Computed values

When an O atom (neighbours In at 2.05 Å (which has 5 O), In at 2.05 Å (4 O), In at 2.19 Å (6 O); 3.08 Å from the defect) at an O vacancy with one H 2.4 Å away (charge 0; as H on metal; the missing O was bonded to 2 In and 1 Zn; the metals nearest to the vacant site are In at 1.9 Å, In at 2.3 Å, Zn at 2.4 Å, In at 3.2 Å and Zn at 3.3 Å) in amorphous InGaZnO4 of low density (5.53 g/cm³) is calculated with HSE06 on r²SCAN geometries (remark: a learned potential made the glass; this form is never the stable one in HSE06), the atomic s spin population ρs in the PAW sphere is 0.005 electrons and the p-orbital spin population in the atom's PAW sphere is 0.082 electrons.
We ran LAK on r²SCAN geometries on a Zn atom (neighbours O at 1.95 and 2.00 Å; H at 1.64 Å; nearest metal Ga at 3.08 Å; 1.64 Å from the defect) at an O vacancy holding one H (charge 0; as H on metal; the missing O was bonded to 4 Zn; nearest metals Zn at 1.9 Å, Zn at 2.0 Å, Zn at 2.1 Å, Zn at 2.4 Å and Zn at 3.6 Å) in amorphous ternary oxide containing gallium and zinc in a mole ratio of 1 to 5 (remark: a learned potential made the glass; this form is never the stable one in HSE06) and found that its atomic s spin population ρs in the PAW sphere is -0.004 electrons, its p-orbital spin population in the atom's PAW sphere is 0.005 electrons and its atomic d spin population ρd within the PAW radius is 0.007 electrons.
We ran LAK on r²SCAN geometries on an O atom (neighbours In at 2.07 Å (which has 5 O), In at 2.11 Å (6 O), In at 2.11 Å (4 O); 3.25 Å from the defect) at an O vacancy holding one H (charge 0; as H on metal; the missing O was bonded to 3 In; nearest metals In at 2.0 Å, In at 2.0 Å, In at 2.3 Å, Zn at 2.8 Å and Zn at 3.0 Å) in amorphous In-Ga-Zn-O (In:Ga:Zn = 4:2:3) (remark: a learned potential made the glass; it may ionize in a larger cell; this form is never the stable one in HSE06) and found that its atomic s spin population ρs in the PAW sphere is 0.006 electrons and its p-orbital spin population in the atom's PAW sphere is 0.043 electrons.
When an H atom (neighbours Zn at 1.66 Å (which has 4 O), Zn at 1.91 Å (4 O), In at 2.35 Å (4 O); nearest O at 2.60 and 2.82 Å) at an O vacancy holding one H (charge 0; as H on metal; the missing O was bonded to 2 In and 1 Zn; nearest metals In at 2.1 Å, In at 2.2 Å, Zn at 2.8 Å, In at 3.5 Å and Zn at 3.7 Å) in amorphous ternary oxide containing indium and zinc in a mole ratio of 2 to 1 is calculated with LAK on r²SCAN geometries (remark: a learned potential made the glass; it may ionize in a larger cell; this form is never the stable one in HSE06), the atomic s spin population ρs in the PAW sphere is 0.009 electrons.
We ran r²SCAN on an O atom (neighbours Zn at 1.96 Å (which has 4 O), Zn at 2.13 Å (4 O), In at 2.17 Å (5 O), In at 2.30 Å (4 O); 2.91 Å from the defect) at an O vacancy with one H 2.4 Å away (charge 0; as H on metal; the missing O was bonded to 2 In and 2 Zn; the metals nearest to the vacant site are In at 1.8 Å, In at 2.0 Å, In at 2.5 Å, Zn at 2.5 Å and Zn at 2.8 Å) in amorphous In-Ga-Zn-O (In:Ga:Zn = 5:1:6) (remark: a learned potential made the glass; it may ionize in a larger cell; this form is never the stable one in HSE06) and found that its atomic s spin population ρs in the PAW sphere is 0.007 electrons and its p-orbital spin population in the atom's PAW sphere is 0.049 electrons.
We ran HSE06 on r²SCAN geometries on an H atom (neighbours Ga at 1.68 Å (which has 4 O), Zn at 1.71 Å (4 O), Zn at 2.20 Å (4 O); nearest O at 2.38 and 2.41 Å) at an O vacancy holding one H (charge 0; as H on metal; the missing O was bonded to 2 Ga and 2 Zn; nearest metals Ga at 1.8 Å, Zn at 1.8 Å, Zn at 2.5 Å, Ga at 2.6 Å and Zn at 3.3 Å) in amorphous In-Ga-Zn-O (In:Ga:Zn = 1:1:4) (remark: a learned potential made the glass; it may ionize in a larger cell; this form is never the stable one in HSE06) and found that its atomic s spin population ρs in the PAW sphere is 0.002 electrons.
We ran LAK on r²SCAN geometries on a Ga atom (neighbours O at 1.84, 1.84, 1.90 and 2.00 Å; nearest metal Zn at 2.80 Å; 2.71 Å from the defect) at an O vacancy (charge +1; the missing O was bonded to 2 Ga and 1 Zn; nearest metals Ga at 1.9 Å, Zn at 2.2 Å, Ga at 2.7 Å, Ga at 3.1 Å and Ga at 3.3 Å) in amorphous ternary oxide containing gallium and zinc in a mole ratio of 2 to 1 (remark: a learned potential made the glass; this form is never the stable one in HSE06) and found that its atomic s spin population ρs in the PAW sphere is 0.002 electrons, its p-orbital spin population in the atom's PAW sphere is -0.002 electrons and its atomic d spin population ρd within the PAW radius is 0.000 electrons.
We ran HSE06 on r²SCAN geometries on an O atom (neighbours Zn at 1.98 Å (which has 4 O), Zn at 2.05 Å (4 O), In at 2.09 Å (4 O), In at 2.25 Å (6 O); 1.72 Å from the defect) at an O vacancy holding one H (charge 0; as H on metal; the missing O was bonded to 2 In and 2 Zn; nearest metals In at 2.0 Å, Zn at 2.1 Å, Zn at 2.3 Å, In at 2.6 Å and Zn at 2.7 Å) in amorphous ternary oxide containing indium and zinc in a mole ratio of 1 to 3 (remark: a learned potential made the glass; it may ionize in a larger cell; this form is never the stable one in HSE06) and found that its atomic s spin population ρs in the PAW sphere is 0.008 electrons and its p-orbital spin population in the atom's PAW sphere is 0.050 electrons.
When an O atom (neighbours Ga at 1.78 Å (which has 3 O), In at 2.07 Å (6 O), In at 2.22 Å (6 O); H at 2.26 Å; 1.92 Å from the defect) at an O vacancy with one H 3.9 Å away (charge 0; as H on metal; the missing O was bonded to 1 In and 2 Ga; the metals nearest to the vacant site are Ga at 1.4 Å, In at 2.2 Å, In at 2.5 Å, In at 2.6 Å and In at 3.6 Å) in amorphous ternary oxide containing indium and gallium in a mole ratio of 3 to 1 is calculated with LAK on r²SCAN geometries (remark: a learned potential made the glass; this form is never the stable one in HSE06), the atomic s spin population ρs in the PAW sphere is 0.004 electrons and the p-orbital spin population in the atom's PAW sphere is 0.097 electrons.
When a Ga atom (neighbours O at 1.92, 1.93 and 2.04 Å; H at 1.54 Å; nearest metal Ga at 3.15 Å; 1.54 Å from the defect) at an O vacancy with one H 2.3 Å away (charge 0; as H on metal; the missing O was bonded to 2 Ga and 1 Zn; the metals nearest to the vacant site are Ga at 1.6 Å, Zn at 2.6 Å, Ga at 2.9 Å, Zn at 3.4 Å and Ga at 3.4 Å) in amorphous In-Ga-Zn-O (In:Ga:Zn = 2:3:1) is calculated with LAK on r²SCAN geometries (remark: a learned potential made the glass; this form is never the stable one in HSE06), the atomic s spin population ρs in the PAW sphere is 0.007 electrons, the p-orbital spin population in the atom's PAW sphere is 0.007 electrons and the atomic d spin population ρd within the PAW radius is 0.002 electrons.
We ran HSE06 on r²SCAN geometries on an O atom (neighbours Ga at 1.86 Å (which has 3 O), Zn at 1.93 Å (5 O), Zn at 1.99 Å (4 O); 3.92 Å from the defect) at an O vacancy holding one H (charge 0; as H on metal; the missing O was bonded to 2 Ga and 2 Zn; nearest metals Ga at 1.8 Å, Ga at 2.1 Å, Zn at 2.5 Å, Zn at 2.9 Å and Zn at 2.9 Å) in amorphous In-Ga-Zn-O (In:Ga:Zn = 1:3:6) (remark: a learned potential made the glass; this form is never the stable one in HSE06) and found that its atomic s spin population ρs in the PAW sphere is 0.008 electrons and its p-orbital spin population in the atom's PAW sphere is 0.072 electrons.
We ran r²SCAN on a Zn atom (neighbours O at 1.91, 2.01 and 2.06 Å; H at 1.63 Å; nearest metal Zn at 2.78 Å; 1.63 Å from the defect) at an O vacancy holding one H (charge 0; as H on metal; the missing O was bonded to 1 In and 2 Zn; nearest metals Zn at 1.7 Å, Zn at 2.0 Å, In at 2.3 Å, Zn at 3.0 Å and Zn at 3.1 Å) in amorphous In-Ga-Zn-O (In:Ga:Zn = 1:1:2) (remark: a learned potential made the glass; this form is never the stable one in HSE06) and found that its atomic s spin population ρs in the PAW sphere is 0.003 electrons, its p-orbital spin population in the atom's PAW sphere is 0.005 electrons and its atomic d spin population ρd within the PAW radius is 0.000 electrons.
When an H atom (neighbours In at 1.91 Å (which has 4 O), In at 1.96 Å (5 O); nearest O at 2.62 and 2.71 Å) at an O vacancy holding one H (charge 0; as H on metal; the missing O was bonded to 4 In; nearest metals In at 1.8 Å, In at 2.4 Å, In at 2.7 Å, In at 2.7 Å and Zn at 3.4 Å) in amorphous ternary oxide containing indium and zinc in a mole ratio of 5 to 1 is calculated with LAK on r²SCAN geometries (remark: a learned potential made the glass; it may ionize in a larger cell; this form is never the stable one in HSE06), the atomic s spin population ρs in the PAW sphere is 0.016 electrons.
We ran HSE06 on r²SCAN geometries on an H atom (neighbours Zn at 1.66 Å (which has 2 O), In at 1.79 Å (5 O); nearest O at 2.62 and 2.64 Å) at an O vacancy with one H 3.0 Å away (charge 0; as H on metal; the missing O was bonded to 2 In and 2 Zn; the metals nearest to the vacant site are In at 1.8 Å, Zn at 2.1 Å, Zn at 2.1 Å, Zn at 2.5 Å and Zn at 3.4 Å) in amorphous In-Ga-Zn-O (In:Ga:Zn = 2:1:3) (remark: a learned potential made the glass; the structure isn't a minimum in HSE06; this form is never the stable one in HSE06) and found that its atomic s spin population ρs in the PAW sphere is 0.005 electrons.
When an O atom (neighbours Zn at 1.91 Å (which has 4 O), Zn at 1.92 Å (4 O), Zn at 2.12 Å (5 O), Zn at 2.14 Å (4 O); 2.78 Å from the defect) at an O vacancy with one H 2.1 Å away (charge 0; as H on metal; the missing O was bonded to 4 Zn; the metals nearest to the vacant site are Zn at 1.9 Å, Zn at 2.0 Å, Zn at 2.1 Å, Zn at 2.4 Å and Zn at 2.7 Å) in amorphous ternary oxide containing indium and zinc in a mole ratio of 1 to 5 is calculated with LAK on r²SCAN geometries (remark: a learned potential made the glass; it may ionize in a larger cell; this form is never the stable one in HSE06), the atomic s spin population ρs in the PAW sphere is 0.007 electrons and the p-orbital spin population in the atom's PAW sphere is 0.050 electrons.
We ran LAK on r²SCAN geometries on a Ga atom (neighbours O at 1.82, 1.82, 1.85 and 1.88 Å; nearest metal Zn at 2.88 Å; 4.63 Å from the defect) at an O vacancy holding one H (charge 0; as H on metal; the missing O was bonded to 1 Ga and 2 Zn; nearest metals Ga at 1.7 Å, Zn at 2.0 Å, Zn at 2.1 Å, Ga at 2.9 Å and Zn at 3.3 Å) in amorphous Ga-Zn oxide (Ga:Zn = 1:1) (remark: a learned potential made the glass; it may ionize in a larger cell; this form is never the stable one in HSE06) and found that its atomic s spin population ρs in the PAW sphere is 0.005 electrons, its p-orbital spin population in the atom's PAW sphere is 0.005 electrons and its atomic d spin population ρd within the PAW radius is 0.001 electrons.
We ran r²SCAN on an O atom (neighbours Zn at 1.94 Å (which has 4 O), In at 2.05 Å (4 O), In at 2.12 Å (5 O); 2.82 Å from the defect) at an O vacancy with one H 3.2 Å away (charge 0; as H on metal; the missing O was bonded to 2 Ga and 1 Zn; the metals nearest to the vacant site are Ga at 1.8 Å, In at 1.9 Å, Zn at 1.9 Å, Ga at 3.2 Å and Ga at 3.3 Å) in amorphous In-Ga-Zn-O (In:Ga:Zn = 2:1:1) (remark: a learned potential made the glass; this form is never the stable one in HSE06) and found that its atomic s spin population ρs in the PAW sphere is 0.008 electrons and its p-orbital spin population in the atom's PAW sphere is 0.085 electrons.
When an O atom (neighbours Ga at 1.81 Å (which has 4 O), Ga at 1.85 Å (5 O), Zn at 1.95 Å (4 O); 3.09 Å from the defect) at an O vacancy holding one H (charge 0; as H on metal; the missing O was bonded to 2 Ga and 2 Zn; nearest metals Zn at 1.8 Å, Ga at 1.9 Å, Ga at 2.0 Å, Zn at 2.2 Å and Ga at 3.3 Å) in amorphous Ga-Zn oxide (Ga:Zn = 5:1) is calculated with HSE06 on r²SCAN geometries (remark: a learned potential made the glass; it may ionize in a larger cell; this form is never the stable one in HSE06), the atomic s spin population ρs in the PAW sphere is 0.007 electrons and the p-orbital spin population in the atom's PAW sphere is 0.048 electrons.